Relaxed structures from a DFT study of Al on Zn's site next to a vacancy of Zn in ZnSe (F-43m)

They can include metastable forms, forms that only their symmetry keeps from distorting, and reference structures, such as a clean host or a free molecule. Many lattices were held, and may come from another functional. Learned potentials proposed many of the starting structures, and made any amorphous part.

A supercell with the defect (1 Al, 32 Se and 30 Zn atoms, charge -1), relaxed in r2SCAN:
63
Lattice="0 11.333 0 -11.333 0 0 0 0 11.333" pbc="T T T"
Al -5.615 0.025 0.027
Zn -0.001 0.014 0.017
Zn -2.886 2.784 0.033
Zn -0.014 5.644 0.019
Zn -8.466 2.927 0.104
Zn -5.758 5.609 0.068
Zn -2.835 8.471 0.054
Se -9.907 1.421 1.42
Se -4.344 1.422 1.436
Se -1.449 4.24 1.427
Se -9.915 7.087 1.417
Se -4.256 7.057 1.425
Se -1.412 9.92 1.422
Se -7.054 9.953 1.391
Se -7.008 4.175 1.508
Zn -2.883 0.013 2.794
Zn -0.007 2.834 2.843
Zn -8.452 5.607 2.771
Zn -11.328 8.5 2.84
Zn -8.451 0.109 2.933
Zn -2.889 5.612 2.93
Zn -5.634 8.479 2.858
Se -6.974 1.531 4.149
Se -1.446 1.421 4.243
Se -4.326 4.179 4.188
Se -7.084 7.077 4.242
Se -9.901 9.932 4.235
Se -9.904 4.251 4.25
Se -1.41 7.095 4.253
Se -4.258 9.934 4.265
Zn -5.753 0.079 5.602
Zn -8.431 2.768 5.598
Zn -2.886 2.922 5.619
Zn -5.6 5.612 5.62
Zn -0.004 0.017 5.655
Zn -11.331 5.655 5.66
Zn -8.498 8.495 5.652
Zn -2.84 8.503 5.666
Se -9.9 1.43 7.08
Se -4.249 1.424 7.061
Se -7.078 4.244 7.081
Se -1.411 4.257 7.093
Se -9.914 7.085 7.083
Se -4.251 7.096 7.095
Se -7.081 9.931 7.066
Se -1.418 9.929 7.093
Zn -2.833 0.047 8.483
Zn -11.329 2.834 8.498
Zn -5.632 2.848 8.488
Zn -8.498 5.648 8.497
Zn -2.846 5.658 8.51
Zn -5.712 8.484 8.475
Zn -0.004 8.495 8.501
Zn -8.509 11.316 8.487
Se -1.413 1.427 9.921
Se -9.91 4.239 9.923
Se -4.259 4.261 9.94
Se -7.086 7.082 9.916
Se -1.424 7.092 9.925
Se -9.923 9.926 9.92
Se -4.273 9.928 9.927
Se -7.055 1.392 9.953
Zn -8.511 8.488 11.319

A supercell with the defect (1 Al, 32 Se and 30 Zn atoms, charge -1), relaxed in HSE06:
63
Lattice="0 11.333 0 -11.333 0 0 0 0 11.333" pbc="T T T"
Al -5.617 0.029 0.03
Zn -0.001 0.018 0.02
Zn -2.893 2.782 0.033
Zn -0.017 5.643 0.022
Zn -8.458 2.926 0.11
Zn -5.758 5.605 0.072
Zn -2.839 8.473 0.054
Se -9.906 1.42 1.424
Se -4.361 1.428 1.44
Se -1.453 4.238 1.428
Se -9.913 7.086 1.417
Se -4.257 7.056 1.426
Se -1.416 9.921 1.421
Se -7.052 9.956 1.387
Se -6.992 4.163 1.522
Zn -2.887 0.02 2.789
Zn -0.007 2.837 2.844
Zn -8.445 5.604 2.767
Zn -11.327 8.501 2.84
Zn -8.444 0.113 2.935
Zn -2.895 5.608 2.934
Zn -5.636 8.481 2.855
Se -6.962 1.54 4.143
Se -1.449 1.422 4.241
Se -9.901 4.25 4.249
Se -4.339 4.168 4.18
Se -7.085 7.078 4.241
Se -9.901 9.933 4.234
Se -1.411 7.093 4.252
Se -4.256 9.934 4.263
Zn -5.748 0.079 5.597
Zn -8.425 2.767 5.596
Zn -2.889 2.922 5.616
Zn -5.601 5.612 5.615
Zn -0.005 0.021 5.652
Zn -11.328 5.654 5.657
Zn -8.497 8.494 5.651
Zn -2.838 8.505 5.665
Se -9.897 1.429 7.079
Se -4.25 1.423 7.061
Se -7.082 4.247 7.082
Se -1.411 4.254 7.092
Se -9.915 7.086 7.084
Se -4.25 7.094 7.093
Se -7.079 9.929 7.064
Se -1.419 9.93 7.093
Zn -2.832 0.048 8.483
Zn -11.324 2.835 8.499
Zn -5.635 2.849 8.484
Zn -8.499 5.65 8.498
Zn -2.847 5.654 8.51
Zn -5.708 8.482 8.475
Zn -0.007 8.493 8.502
Zn -8.506 11.313 8.485
Se -1.414 1.429 9.923
Se -9.907 4.239 9.929
Se -4.262 4.259 9.94
Se -7.084 7.081 9.918
Se -1.428 7.089 9.927
Se -9.926 9.927 9.919
Se -4.279 9.934 9.933
Se -7.053 1.389 9.955
Zn -8.512 8.489 11.315

A supercell with the defect (1 Al, 32 Se and 30 Zn atoms, charge -1), relaxed in PBEsol:
63
Lattice="0 11.333 0 -11.333 0 0 0 0 11.333" pbc="T T T"
Al -5.614 0.025 0.026
Zn -0.001 0.018 0.021
Zn -2.885 2.779 0.031
Zn -0.021 5.643 0.024
Zn -8.469 2.93 0.107
Zn -5.766 5.604 0.071
Zn -2.842 8.467 0.057
Se -9.907 1.423 1.426
Se -1.455 4.239 1.431
Se -4.26 7.049 1.43
Se -9.915 7.086 1.417
Se -7.065 9.947 1.402
Se -1.415 9.918 1.419
Se -4.348 1.437 1.453
Se -7.002 4.161 1.523
Zn -2.881 0.014 2.789
Zn -0.008 2.837 2.845
Zn -8.453 5.609 2.768
Zn -11.326 8.502 2.84
Zn -8.448 0.116 2.941
Zn -2.89 5.611 2.941
Zn -5.637 8.478 2.859
Se -6.957 1.55 4.137
Se -1.449 1.423 4.242
Se -4.337 4.168 4.186
Se -9.901 4.251 4.249
Se -7.083 7.071 4.244
Se -9.899 9.934 4.234
Se -1.408 7.095 4.254
Se -4.257 9.935 4.262
Zn -0.003 0.022 5.65
Zn -5.75 0.08 5.597
Zn -8.428 2.767 5.596
Zn -2.883 2.925 5.622
Zn -5.597 5.614 5.622
Zn -11.327 5.655 5.659
Zn -8.497 8.492 5.65
Zn -2.839 8.505 5.665
Se -9.895 1.43 7.074
Se -4.248 1.425 7.058
Se -7.078 4.246 7.077
Se -1.409 4.258 7.094
Se -9.914 7.086 7.084
Se -4.248 7.093 7.093
Se -7.078 9.93 7.059
Se -1.416 9.931 7.087
Zn -2.828 0.048 8.48
Zn -11.322 2.836 8.495
Zn -5.634 2.849 8.485
Zn -8.498 5.648 8.497
Zn -2.849 5.652 8.515
Zn -5.711 8.479 8.472
Zn -0.009 8.494 8.501
Zn -8.507 11.311 8.483
Se -7.065 1.403 9.946
Se -1.408 1.429 9.918
Se -9.911 4.243 9.927
Se -4.263 4.258 9.944
Se -7.085 7.08 9.917
Se -1.428 7.089 9.927
Se -9.927 9.928 9.918
Se -4.264 9.92 9.916
Zn -8.515 8.488 11.314

A supercell with the defect (1 Al, 32 Se and 30 Zn atoms, charge -1), relaxed in RPBE:
63
Lattice="0 11.333 0 -11.333 0 0 0 0 11.333" pbc="T T T"
Al -5.613 0.036 0.036
Zn -0.001 0.018 0.022
Zn -2.9 2.774 0.043
Zn -0.019 5.644 0.025
Zn -8.454 2.933 0.119
Zn -5.771 5.592 0.084
Zn -2.843 8.476 0.064
Se -9.904 1.421 1.426
Se -1.457 4.24 1.429
Se -4.261 7.048 1.427
Se -9.907 7.086 1.419
Se -1.417 9.928 1.429
Se -7.057 9.96 1.392
Se -4.392 1.463 1.476
Se -6.964 4.126 1.557
Zn -2.896 0.032 2.786
Zn -0.008 2.838 2.844
Zn -8.44 5.596 2.759
Zn -11.326 8.501 2.845
Zn -8.432 0.126 2.943
Zn -2.907 5.596 2.943
Zn -5.638 8.482 2.854
Se -6.919 1.583 4.097
Se -4.373 4.127 4.147
Se -1.453 1.427 4.243
Se -9.899 4.251 4.249
Se -7.084 7.071 4.24
Se -1.417 7.085 4.25
Se -9.892 9.941 4.233
Se -4.26 9.939 4.262
Zn -0.005 0.024 5.649
Zn -5.758 0.094 5.584
Zn -8.413 2.76 5.579
Zn -2.896 2.932 5.613
Zn -5.594 5.6 5.606
Zn -11.329 5.653 5.659
Zn -8.494 8.493 5.651
Zn -2.841 8.506 5.663
Se -9.886 1.433 7.068
Se -4.25 1.422 7.055
Se -7.078 4.241 7.074
Se -1.414 4.253 7.093
Se -9.914 7.086 7.084
Se -4.251 7.085 7.085
Se -7.07 9.934 7.056
Se -1.419 9.933 7.088
Zn -2.834 0.048 8.484
Zn -11.321 2.83 8.497
Zn -5.635 2.844 8.488
Zn -8.497 5.644 8.494
Zn -2.849 5.654 8.516
Zn -5.709 8.476 8.476
Zn -0.01 8.494 8.501
Zn -8.502 11.313 8.485
Se -1.416 1.43 9.927
Se -9.904 4.238 9.933
Se -4.264 4.259 9.947
Se -7.083 7.071 9.925
Se -1.43 7.093 9.93
Se -9.927 9.929 9.917
Se -4.275 9.934 9.934
Se -7.059 1.395 9.958
Zn -8.509 8.494 11.315
